rev-vdW-DF2 gives a single phosphorus atom substituted into the ruthenium lattice 3.0 Å beneath the (10-10) face a height of P above the clean surface's top atoms of -3.15 Å, a displacement of P from the lattice site of 0.15 Å, a distance from P to the nearest Ru of 2.58 Å, a Bader charge of P of -0.22 e and a largest displacement of a host atom of 0.05 Å.
rev-vdW-DF2 predicts that atomic P on the stepped Mo(321) surface (1.8 P atoms per nm², energetically preferred site) has a height of P above the clean surface's top atoms of 0.61 Å, a distance from P to the nearest Mo of 2.48 Å and a Bader charge of P of -0.79 e.
rev-vdW-DF2 gives Si-terminated NbSi2(10-12) with one Nb atom 3.3 Å below the surface replaced by P (P moves off-site on relaxation) (remark: metastable, as a structure with a displaced host atom lies lower) a height of P above the clean surface's top atoms of -3.17 Å, a displacement of P from the lattice site of 0.94 Å, a distance from P to the nearest Si of 2.33 Å, a distance from P to the nearest Nb of 2.68 Å, a Bader charge of P of -1.16 e and a largest displacement of a host atom of 0.50 Å.
rev-vdW-DF2 gives P substituting for one Si atom at a depth of 5.3 Å in Si-terminated ZrSi2(021) (axes c < a < b) a height of P above the clean surface's top atoms of -5.27 Å, a displacement of P from the lattice site of 0.02 Å, a distance from P to the nearest Si of 2.61 Å, a distance from P to the nearest Zr of 2.76 Å, a Bader charge of P of -0.99 e and a largest displacement of a host atom of 0.05 Å.
rev-vdW-DF2 predicts that phosphorus incorporated at one Si lattice site 2.5 Å beneath the Si-terminated (112) surface of WSi2 (tetragonal) has a height of P above the clean surface's top atoms of -2.52 Å, a displacement of P from the lattice site of 0.03 Å, a distance from P to the nearest W of 2.55 Å, a distance from P to the nearest Si of 2.60 Å, a Bader charge of P of -0.69 e and a largest displacement of a host atom of 0.10 Å.
rev-vdW-DF2 gives Si-terminated hexagonal MoSi2(10-11) with one Mo atom 4.6 Å below the surface replaced by P a height of P above the clean surface's top atoms of -4.08 Å, a displacement of P from the lattice site of 0.79 Å, a distance from P to the nearest Si of 2.34 Å, a distance from P to the nearest Mo of 2.61 Å, a Bader charge of P of -0.90 e and a largest displacement of a host atom of 0.34 Å.
rev-vdW-DF2 gives P substituting for one Al atom at a depth of 2.2 Å in Al/Ir-terminated IrAl(110) a height of P above the clean surface's top atoms of -2.08 Å, a displacement of P from the lattice site of 0.17 Å, a distance from P to the nearest Ir of 2.33 Å, a Bader charge of P of 0.22 e and a largest displacement of a host atom of 0.15 Å.
rev-vdW-DF2 gives P in place of one Si atom 0.3 Å below the Si-terminated C49-TiSi2(021) surface (axes a < c < b) (remark: the real surface would probably be partly covered by its own adatoms) a height of P above the clean surface's top atoms of -0.37 Å, a displacement of P from the lattice site of 0.11 Å, a distance from P to the nearest Si of 2.40 Å, a distance from P to the nearest Ti of 2.61 Å, a Bader charge of P of -0.99 e and a largest displacement of a host atom of 0.07 Å.
rev-vdW-DF2 predicts that P in place of one Al atom 2.8 Å below the Al-terminated RuAl(100) surface has a height of P above the clean surface's top atoms of -2.85 Å, a displacement of P from the lattice site of 0.03 Å, a distance from P to the nearest Ru of 2.48 Å, a distance from P to the nearest Al of 2.91 Å, a Bader charge of P of -0.20 e and a largest displacement of a host atom of 0.10 Å.
rev-vdW-DF2 predicts that P in place of one Al atom 4.7 Å below the Al-terminated θ-CuAl2(001) surface has a height of P above the clean surface's top atoms of -4.69 Å, a displacement of P from the lattice site of 0.01 Å, a distance from P to the nearest Al of 2.53 Å, a distance from P to the nearest Cu of 2.54 Å, a Bader charge of P of -0.99 e and a largest displacement of a host atom of 0.19 Å.
rev-vdW-DF2 predicts that one P atom filling a single Ni vacancy 4.2 Å beneath the Al/Ni-terminated (110) facet of NiAl has a height of P above the clean surface's top atoms of -4.00 Å, a displacement of P from the lattice site of 0.16 Å, a distance from P to the nearest Al of 2.54 Å, a distance from P to the nearest Ni of 2.72 Å, a Bader charge of P of -1.75 e and a largest displacement of a host atom of 0.19 Å.
rev-vdW-DF2 predicts that a single phosphorus atom substituted into the copper lattice 2.1 Å beneath the (111) face has a height of P above the clean surface's top atoms of -2.14 Å, a displacement of P from the lattice site of 0.08 Å, a distance from P to the nearest Cu of 2.49 Å, a Bader charge of P of -0.41 e and a largest displacement of a host atom of 0.04 Å.
rev-vdW-DF2 gives P in place of one Si atom in the top plane of the Si/Ti-terminated Ti5Si3(0001) surface a height of P above the clean surface's top atoms of -0.07 Å, a displacement of P from the lattice site of 0.09 Å, a distance from P to the nearest Ti of 2.48 Å, a Bader charge of P of -1.52 e and a largest displacement of a host atom of 0.07 Å.